zinc-blende AlAs [F-43m], neutral Al-on-As antisite, 54-atom cell, Al-rich; DFT-PBEsol (remark: doubtful); formation energy E_f: 2.8 eV